Calculated properties

Within DFT-r2SCAN, a chromium dopant on an iron site (CrFe) (next to 8 Fe) in D03 triiron aluminide (1 of 24 replaced) (remark: doubtful) is found to have a substitutional energy of 1.03 eV.